| crystal | space group | method | result |
|---|---|---|---|
| UBr3Cl | C2/m | r2SCAN+rVV10 | onset of opposite-spin states below the top of the valence band 1.05 eV; opposite-spin CBM relative to the overall CBM 0.97 eV |
| RhTi4S8 (rhodium titanium sulfide) | #12 | r²SCAN | ωp 2.08 eV; square root of the mean-square Fermi velocity 2.52 ×10⁵ m/s; product of resistivity and mean free path 31.5 ×10⁻¹⁶ Ω m²; min. plasma freq. 1.67 eV; Drude plasma energy (maximum over directions) 2.65 eV; product of bulk resistivity and mean free path (ρ0λ) along the optimal axis 20.9 ×10⁻¹⁶ Ω m² |
| Ca2MgCu3Ga4 intermetallic | #115 | r²SCAN | ρλ figure of merit along the worst transport axis 15.2 ×10⁻¹⁶ Ω m² |
| KPbCuCl6 (potassium lead copper chloride) | #5 | HSE06 | calculated Eg^dir 1.01 eV; calculated Eg^SOC 0.87 eV |